First-principles data

Within r²SCAN, Rh<sub>7</sub>Pt<sub>3</sub> in C2/m is found to have a reflectivity for light of wavelength 450 nm of 77 %, a reflectivity for light of wavelength 550 nm of 81 %, a reflectivity for light of wavelength 633 nm of 82 % and a reflectivity for light of wavelength 650 nm of 82 %.

Ir2Te2BrCl in Pmm2 was studied in r2SCAN+rVV10, where its reflectivity for light of wavelength 450 nm equals 32 %, its reflectivity for light of wavelength 550 nm equals 38 %, its reflectivity for light of wavelength 633 nm equals 42 % and its reflectivity for light of wavelength 650 nm equals 43 %.